Computed values

(101̄0) wurtzite magnesium telluride surface, 16.0 Å thick layer; HSE06@PBE; computed band gap: 3.16 eV; vs expt.: bulk MgTe (β, wurtzite, P63mc): band gap 3.49 eV (direct)
(0 0 1) W₂MoSiGe₅ surface (C2), 6.7 Å thick layer; revTPSS; computed band gap: 0.00 eV
(1 1 0) NaAgO surface (F4̄3m), 10.1 Å thick layer; RPBE; computed band gap: 0.00 eV
PbMg2I3Br3 (Pm); HSE06@PBE; computed band gap: 2.97 eV
VIrO4 (Cmmm), (100) surface, 6.3 Å film; RPBE; computed band gap: 0.00 eV
germanane (germanium monohydride) (P3̄m1), 2D slab, 3 layers thick; PBE0@PBE; computed band gap: 2.55 eV
(101̄0) Mg₃Zn₂CdTe₆ surface (P31m), 20.1 Å thick layer; PBE0@PBE; computed band gap: 3.15 eV
nickel trialuminide (NiAl₃) (C2/m); DFT-PBE; computed band gap: 0.00 eV; vs expt.: NiAl3 (Pnma): band gap 0 eV (metallic, no gap)